Simulation summary

bare Mo(110) versus amorphous SiO2 with 4.1 OH per nm², initial uptake of MoCl5 after the inhibitor benzenethiol (100 Pa; a layer with a one-molecule gap in each cell wherever it stays), precursor at 10 Pa by transition-state theory on optB88-vdW//r2SCAN+rVV10 (no better than guessing on published processes) (remark: r2SCAN+rVV10 missed its lab check on sticking probabilities; first steps on ideal surfaces, not a film's selectivity; one patch of a glass that a learned potential made; the slab has a lower form; this approach missed its lab check on selectivity; uptake on Mo(110) may be too high; uptake on SiO2 may be too low) -> lg of the substrate-to-substrate uptake rate ratio, Mo(110) divided by SiO2, T = 250 °C 0.0, lg of the substrate-to-substrate uptake rate ratio, Mo(110) divided by SiO2, T = 400 °C 0.4, lg of the substrate-to-substrate uptake rate ratio, Mo(110) divided by SiO2, T = 550 °C 1.0